{"compound": "SiBCP", "space_group": "P3m1", "system": "hydrogen at an interstitial site (H_i)", "method": "the study of a defect (r2SCAN+rVV10, against HSE06's band edges)", "ΔH_f of the defect at E_F = E_VBM + E_g/2 in its most favorable growth limit [eV]": 2.24}
{"compound": "Ru7RhSi8", "space_group": "Pm-3m", "method": "r2SCAN", "bulk modulus K [GPa]": 274}
{"compound": "LaThSc2Ge2", "space_group": "P4/mmm", "method": "r2SCAN", "E_f [eV per atom]": -0.8}
{"compound": "Sr8Ca7PdO16", "space_group": "P-1", "method": "r2SCAN", "computed bandgap energy [eV]": 1.7}
{"compound": "feldspar-type SrGa2Si2O8", "method": "HSE06", "computed bandgap energy [eV]": 5.9}
{"compound": "Co4GeSi7", "space_group": "P-43m", "method": "r2SCAN", "ρ [g/cm³]": 5.48, "E_compound − E_competing phases [meV per atom]": 46, "atomisation energy per atom [eV per atom]": 4.96, "density of states at the Fermi energy [per eV per atom]": 0.31}
{"compound": "β-Sn", "space_group": "I41/amd", "method": "r2SCAN+rVV10", "ρ [g/cm³]": 7.27, "E_compound − E_competing phases [meV per atom]": 72, "atomisation energy per atom [eV per atom]": 3.39, "density of states at the Fermi energy [per eV per atom]": 0.43, "experimental value": "density 7.28 g/cm³ (white (β), 298 K), cohesive energy 3.12 eV per atom (0 K)"}
{"compound": "LiNi3O4", "space_group": "Pm-3m", "method": "r2SCAN", "modulus of elasticity in shear [GPa]": 107, "elastic modulus (E) [GPa]": 274}